Simulation summary

Q: What does DFT (PBEsol) give for the band of the umbrella of CH3 bonded to Si (2 modes per cell) at the reacting site after the step O-H* + O-SiMe2(NMe2)* → (O)2SiMe2* + HNMe2 (earlier: SiMe2(NMe2)2 binds at O-H and loses NMe2 as HNMe2) on OH-terminated amorphous SiO<sub>2</sub> (4.1 OH nm⁻²) (cell area 1.5 nm²) (remark: not checked against measurements; one small patch, and a learned potential made the glass; the product may have lower forms)?
A: The surface-normal component of the infrared intensity per cell is 35 km/mol.

Q: What does DFT (PBEsol) give for the band of the bend of OH bonded to Hf and Si (one mode per cell) at the reacting site after the step O-H* + HfCl4 → O-HfCl3* + HCl on Si(100)-(2×1), with one OH and one H on each dimer, and every OH on the same side of the row (1.2 nm² cell) (remark: not checked against measurements; the product may have lower forms)?
A: The surface-normal component of the infrared intensity per cell is 130 km/mol.

Q: What does r2SCAN+rVV10 give for the band of the antisymmetric N-H stretch of weakly hydrogen-bonded NH2 bonded to Si (2 modes per cell) at the reacting site after the step N-H* + Si(nPr)Cl3 → N-Si(nPr)Cl2* + HCl on β-Si<sub>3</sub>N<sub>4</sub>(0001) surface terminated with 6.0 NH<sub>2</sub> and 6.0 NH per nm² (cell area 1.5 nm²) (remark: not checked against measurements; the product may have lower forms)?
A: The surface-normal component of the infrared intensity per cell is 21 km/mol.

Task: estimate the r2SCAN+rVV10 result for the band of the bend of OH bonded to two Al (the 2nd highest in wavenumber of 3 such; 2 modes per cell) at the reacting site before the step O-H* + MoCl5 → O-MoCl4* + HCl on hydroxyl-covered (0001) face of alpha-Al<sub>2</sub>O<sub>3</sub> with 15.3 bridged OH groups/nm² (cell area 1.4 nm²) (remark: not checked against measurements; less sure, as it couples to atoms that were held).
Answer: surface-normal component of the infrared intensity per cell 1.2 km/mol

Q: What does DFT (PBEsol) give for the band of the antisymmetric C-H stretch of CH3 bonded to N (the lower in wavenumber of 2 such; one mode per cell) at the reacting site after the step SiMe3(NMe2) → SiMe3* + NMe2* on clean monoclinic HfO<sub>2</sub>(-111) surface (cell area 1.3 nm²) (remark: not checked against measurements; the product may have lower forms; rough, from few k-points)?
A: The infrared band strength per cell, summed over the two in-plane axes is 94 km/mol.